Calculations on Na2TlFeO4 (P2/m) with hybrid DFT (HSE06) yield a computed widest gap near the Fermi level of 2.606 eV, a computed gap between filled and empty levels of 2.606 eV and a largest spin moment on one atom of 4.192 μB.
Calculations on Pb2CdI6 (#162) with PET-OMAD-S+D3(BJ) (machine-learned potential) yield a volume of 36.2 Å³/atom.
With r2SCAN0, we obtain for NaZnHgGaO4 (I-4) a computed band gap of 3.00 eV.
Calculations on InCrBF6 (#1) with DFT (PBEsol) yield a largest spin moment on one atom of 3.362 μB and a median energy of the optical transitions of 6.114 eV.
Calculations on the (110) surface of AuAg4Sn (#38) (d_slab = 7.7 Å) with DFT (PBEsol) (remark: doubtful: the cells may differ in a second way, such as a distortion that only some of them made, so their differences needn't come from the stated change) yield a surface energy of 0.75 J/m2.
Calculations on the (010) surface of Y6Rh5Cu (Cmmm) (14.3 Å film) with DFT-LDA yield a density of states within about 0.2 eV of the Fermi level of 0.598 states/eV per atom.
Calculations on CaMnSi2O6 (#15) with DFT (r2SCAN) (remark: not the ground state) yield a lattice constant a of 9.944 Å, a lattice constant b of 9.107 Å and a lattice constant c of 5.281 Å.
Calculations on Sr2CaO3 (P-3m1) with DFT (PBEsol) yield an elastic constant C13 of 59.50 GPa, an elastic constant C33 of 183.2 GPa, an elastic constant C44 of 67.91 GPa, a Poisson's ratio (Hill average) of 0.237, a longitudinal speed of sound in a polycrystal of 6.297 km/s and a transverse speed of sound in a polycrystal of 3.697 km/s.